Q: What does r²SCAN give for SrAs₂Se₃S (#1) (P1 order with 54% unlike pairs)?
A: The unit cell dimension a is 5.768 Å, the b is 6.134 Å, the lattice constant c is 6.271 Å, the density is 4.154 g/cm^3 and the avg. NN distance rNN is 2.418 Å.

Q: What does HSE give for RhPt2Cu4Ni (I4/mmm) (-1.5% biaxial strain in the (001) plane)?
A: The V/N is 12.8 Å³/atom.

Q: What does HSE give for AuK₂Cs₃P₂ (#166)?
A: The theoretical energy band gap is 1.77 eV.

Q: What does HSE give for InS (#58) (+3% uniaxial strain along [100]) (remark: doubtful)?
A: The hole effective mass mh* harmonically averaged over directions is 0.672 m_0.

Q: What does PET-OMat-S (machine-learned potential) give for VSi7C8 (P3m1)?
A: The V/N is 10.6 Å³/atom.

Task: estimate the mBEEF result for HfSc₂CdO₆ (#187).
Answer: density of electronic states g(E) within roughly 0.2 eV on either side of the Fermi level 0.099 states/eV per atom

Task: estimate the rev-vdW-DF2+SOC result for Ir₃MnO₈ (#166).
Answer: density of electronic states g(E) within roughly 0.4 eV on either side of the Fermi level 0.583 states/eV per atom, highest spin moment of any atom 2.818 μB and maximum on-site orbital magnetic moment (absolute value) 0.052 μB

Task: estimate the LC-ωPBE result for C₆H₁₂N₂O₄ (#2) (at 4 GPa).
Answer: theoretical Eg (direct) 10.37 eV

Q: What does SG4 give for MgCdHgTe3 (C2221)?
A: The aggregate shear-wave velocity VS is 1.462 km s⁻¹ and the Debye temperature (elastic) is 151.2 K.

Q: What does r²SCAN+D3(BJ)-ATM give for TiZr₂S₂Se₄ (#156) (-2% biaxial strain in the (0001) plane)?
A: The V/N is 22.9 Å³/atom.

Q: What does GGA-PBEsol give for rock-salt HgSe (#225)?
A: The density of electronic states g(E) within roughly 0.2 eV on either side of the Fermi level is 0.517 states/eV per atom and the Fermi-surface average of vF is 6.823 10⁵ m/s.

Task: estimate the GGA-PBEsol result for Cu₂Pd₈Fe (#12).
Answer: density of electronic states g(E) within roughly 0.4 eV on either side of the Fermi level 1.002 states/eV per atom, spin polarisation in the vicinity of the Fermi level -17.29 %, isotropic shear modulus μ (Hill approximation) 64.58 GPa, Young's modulus (Voigt–Reuss–Hill average) 174.5 GPa, highest spin moment of any atom 3.348 μB and Poisson's ratio from the Hill-averaged bulk and shear moduli 0.351